ωB97M-V//r2SCAN+rVV10 predicts that SnCl4 adsorbed on dried amorphous SiO2, with strained, exposed Si and 1.4 free OH per nm² (1.45 nm² cell) (remark: not checked against measurements; one patch of a glass that a learned potential made; the slab has a lower form) has a molecular adsorption energy (negative if bound) of -0.91 eV.